Computed values

C5 Hf6 O1(131) (C2/m) was studied in RPBE (remark: on (131), with the saddle 0.28 eV below the gas), where its DFT-RPBE H2O dissociation barrier starting from the gas-phase molecule equals 0.00 eV.
The (111) surface of TiTaSi (Fmmm) was studied in RPBE (remark: on (111), with the saddle 0.43 eV below the gas), where its DFT-RPBE H2O dissociation barrier starting from the gas-phase molecule equals 0.00 eV.